Calculated properties

[DFT (r2SCAN)] TiTa2NbFe8Sn4 (#123): crystal density = 10.08 g/cm3, decomposition energy (negative if stable) = 54 meV per atom, E_coh = 4.88 eV/atom, density of states at the Fermi energy = 0.46 per eV per atom